SG4 predicts that LaSn2 (P-3m1) has a V/N of 28.8 Å³/atom.
HSE06 gives BaMgC2O6 (R-3) a calculated smallest direct gap of 6.393 eV.
LDA gives AgH3NBr (P21/m) a calculated band gap of 2.14 eV.
HSE06+D3(BJ) predicts that P3Cl (Cmc21) has a V/N of 18.8 Å³/atom.
r²SCAN+D3(BJ) gives Pd2AgSn2 (P-3m1) a density of states within about 0.2 eV of the Fermi energy of 0.282 states/eV per atom.
PET-OMat-S (machine-learned potential) predicts that MgNb2Si2 (P4/mbm) has a formation energy from the elements of -0.44 eV/atom.
HSE06 gives Mg3Zn2S3Se2 (R3m) (P = 3 GPa) a calculated smallest direct gap of 3.333 eV.
vdW-DF gives NaCaLaF6 (P3) a formation energy from the elements of -4.23 eV/atom.
PBEsol predicts that CuSbS (C2/m) (P = 3 GPa) has a calculated band gap of 0.00 eV.
WC predicts that Nb2VN3 (Amm2) has a density of states within about 0.2 eV of the Fermi energy of 0.166 states/eV per atom.
PBEsol predicts that Sr2NbSnO6 (I4/m) (remark: without LO-TO splitting) has an ω_max(Γ) of 624 cm^-1.
PBEsol predicts that Ta10AgAu (C2/m) has a V/N of 17.4 Å³/atom.
LDA gives Ag3Ge (Pm-3m) a V/N of 16.3 Å³/atom.
r²SCAN+D3(BJ) gives Ca2SrTi2O7 (I4/mmm) a V/N of 12.1 Å³/atom.
PBEsol gives TaMoIr10 (C2/m) a polycrystalline longitudinal elastic wave velocity v_l of 5.598 km s⁻¹, a polycrystalline transverse sound velocity of 3.257 km s⁻¹ and a Θ_D (elastic) of 442.8 K.
PBEsol gives Rb2KTcO4 (I-4) (P = 2.5 GPa) (remark: without LO-TO splitting) an ω_max(Γ) of 809 cm^-1.
r2SCAN predicts that C15 TaV2 (Fd-3m) (-2% strain applied along the [110] axis) has a density of states within about 0.2 eV of the Fermi energy of 1.462 states/eV per atom, a strain-induced change in total energy of 0.935 meV per atom and a longitudinal stress in uniaxial tension (+) or compression (−) of -1.737 GPa.
r2SCAN predicts that ScNi2In (Fm-3m) has a density of states within about 0.2 eV of the Fermi energy of 0.588 states/eV per atom, a mean magnitude of the group velocity on the Fermi surface of 5.105 10⁵ m/s, a Drude ħω_p (rms average over x, y and z) of 5.373 eV and an orientation-averaged ρλ product of 9.194 10⁻¹⁶ Ω m².
MACE-MPA-0 (machine-learned potential) predicts that CsTiO6Br (P312) has a formation energy from the elements of -1.21 eV/atom.
PBEsol predicts that Ti2Ge3C5 (R3m) has an elastic tensor component C13 of 99.22 GPa, an elastic tensor component C33 of 331.6 GPa, an elastic tensor component C44 of 63.78 GPa, a polycrystalline Poisson's ratio ν (Hill average) of 0.283, a polycrystalline longitudinal elastic wave velocity v_l of 7.673 km s⁻¹ and a polycrystalline transverse sound velocity of 4.224 km s⁻¹.
PBEsol predicts that InCrO2 (R-3m) ((11-20) in-plane biaxial strain of +1.5%) has a density of states within about 0.2 eV of the Fermi energy of 0.387 states/eV per atom, a mean magnitude of the group velocity on the Fermi surface of 2.560 10⁵ m/s, a largest on-site spin moment of 2.452 μB, a strain-induced change in total energy of 4.704 meV per atom and a mean biaxial stress (tension positive) of 3.693 GPa.
PBEsol predicts that Ba3Ca (Fm-3m) has a room-temperature resistivity of 102.3 μΩ·cm.
PBEsol predicts that Ta2NbV3Mn6 (Cmmm) (+3% biaxial (010) strain at constant perpendicular cell length) has a density of states within about 0.4 eV of the Fermi energy of 0.565 states/eV per atom, a strain-induced change in total energy of 38.07 meV per atom and a mean biaxial stress (tension positive) of 14.91 GPa.
PET-OMat-S (machine-learned potential) predicts that TiTaCN (P31m) (remark: without LO-TO splitting) has an ω_max(Γ) of 775 cm^-1.
PET-OMAD-S (machine-learned potential) gives Ru3Si2 (P-3m1) a formation energy from the elements of -0.36 eV/atom.
MACE-MPA-0 (machine-learned potential) gives Sn3PbGe4Si4 (P1) a V/N of 26.0 Å³/atom.
HSE06 predicts that MgHgSe2 (P3m1) (with the lattice vectors of MgHgS2) has an average nearest-neighbor distance ⟨d_NN⟩ of 2.500 angstrom and an average Se-site bond length (4 nearest neighbors) of 2.512 angstrom.
SOGGA predicts that AlW2Ti (Imm2) has a density of states within about 0.4 eV of the Fermi energy of 0.693 states/eV per atom.
HSE06 predicts that PtMo2S3Se3 (P3m1) (remark: doubtful: it includes the strain energy of another functional's geometry) has a formation energy from the elements of -0.42 eV/atom.
optB88-vdW predicts that Zn2LaInSi (I4mm) has a calculated band gap of 0.00 eV.
HSE06 predicts that Be2CdZnSe4 (R3m) has a formation energy from the elements of -0.78 eV/atom.
HSE12s gives NiCu2Sn2 (P-6m2) a calculated band gap of 0.00 eV.